First-principles data

formula  space group  system  method  remark  result
YAg8  I4/mmm  slab: large  DFT (r2SCAN)  −1.06 eV on another face  energy of adsorption of H₂O (r²SCAN meta-GGA) -0.32 eV
calcium titanium ruthenium oxide Ca₂TiRuO₆  P2₁/c  (113̄) surface  DFT (r2SCAN)  -  energy of adsorption of H₂O (r²SCAN meta-GGA) -1.21 eV; energy of adsorption of NH₃ (r²SCAN meta-GGA) -1.66 eV; H₂O adsorption energy minus NH₃ adsorption energy with the r2SCAN meta-GGA functional 0.451 eV
FeSi-type RhSn(100)  -  -  DFT (r2SCAN)  -  energy of adsorption of H₂O (r²SCAN meta-GGA) -0.37 eV; energy of adsorption of NH₃ (r²SCAN meta-GGA) -0.73 eV; H₂O adsorption energy minus NH₃ adsorption energy with the r2SCAN meta-GGA functional 0.363 eV
Dy-Rh-Zn compound DyRhZn  Pnma  (210) surface  DFT (r2SCAN)  -  energy of adsorption of H₂O (r²SCAN meta-GGA) -0.89 eV; energy of adsorption of NH₃ (r²SCAN meta-GGA) -1.04 eV; H₂O adsorption energy minus NH₃ adsorption energy with the r2SCAN meta-GGA functional 0.141 eV